DFT results

Q: What does r²SCAN give for cubic YCd₃ (Pm3̄m)?
A: The density is 7.46 g/cm³, the energy above competing phases is 53 meV/atom, the cohesive energy is 2.11 eV/atom and the states at Fermi level is 0.87 per eV per atom.

Q: What does r²SCAN give for tetragonal Mg₅Pt₅Zn₆Al₄ (I4̄)?
A: The calculated band gap is 0.00 eV.

Q: What does r²SCAN give for cryolite-type Na₃ScF₆?
A: The electronic permittivity is 1.98, the lowest optical vibration is 26 cm⁻¹ and the highest vibration at Γ, with the longitudinal shift is 590 cm⁻¹.

Task: estimate the r²SCAN result for Zn6Ge3Se5S7 (P1).
Answer: calculated Kane energy of the transition across the least direct gap 3.85 eV